{"formula": "Cs2Ag2TiS4", "sg": "P4_2/mcm, No. 132", "xc": "HSE06", "computed direct band gap [eV]": 2.903}
{"formula": "MoSSe", "sg": "P-6m2, No. 187", "case": "(0001) plane strained biaxially by -2.25%", "xc": "HSE06", "computed direct band gap [eV]": 1.742}
{"formula": "rock-salt RbCl", "sg": "Fm-3m", "case": "at 1.5 GPa", "xc": "SCAN", "computed direct band gap [eV]": 5.769, "expt.": "RbCl (rocksalt, Fm-3m) at ambient pressure: band gap = 8.2 eV (80 K, direct, Γ15(3/2)-Γ1 interband threshold, optical absorption)"}
{"formula": "Al2InGaS6", "sg": "P-6m2, No. 187", "xc": "r2SCAN", "computed direct band gap [eV]": 0.713}
{"formula": "Zr3Si3N8", "sg": "P-6, No. 174", "xc": "PBE", "computed direct band gap [eV]": 2.033}
{"formula": "Na2H2PCl", "sg": "Amm2, No. 38", "xc": "PBE+D3", "remark": "doubtful: the gap is so narrow that the bands may be crossed or inverted", "computed direct band gap [eV]": 0.182}
{"formula": "GeSi2N4", "sg": "Pm, No. 6", "case": "(100) plane strained biaxially by -1.6%", "xc": "PBE", "computed direct band gap [eV]": 3.576}
{"formula": "Pb2TeO5", "sg": "C2/c", "xc": "HSE06@PBE", "computed direct band gap [eV]": 3.499}
{"formula": "GaAlN2", "sg": "R3m, No. 160", "case": "(0001) plane strained biaxially by +3%", "xc": "r2SCAN", "computed direct band gap [eV]": 2.786}
{"formula": "HfTiS4", "sg": "P-3m1, No. 164", "xc": "LDA", "remark": "doubtful: the gap is so narrow that the bands may be crossed or inverted", "computed direct band gap [eV]": 0.273}
{"formula": "K3Cl2Br", "sg": "I4/mmm, No. 139", "case": "+1% strain applied along the [110] axis", "xc": "PBEsol", "computed direct band gap [eV]": 4.647}
{"formula": "PbSiC2", "sg": "P3m1", "xc": "PBE0", "computed direct band gap [eV]": 2.294}